DFT results

When a tin-on-gallium substitution in InGaN2 (space group R3m) (1 of 7 replaced) is calculated with PBE, the substitution energy is 1.31 eV.